Computed values

Calculations on BaPbTi2O6 [P4mm] with PBE0 (remark: doubtful: it includes the strain energy of another functional's geometry) yield an energy of mixing ΔE_mix (reference states: PbTiO₃ and BaTiO₃, both in space group P4mm) of 6.210 meV per atom.